Computed values

Task: estimate the PBEsol result for Hg5SeTe4 in I-4, tetragonal.
Answer: mean atomic volume 33 A^3/atom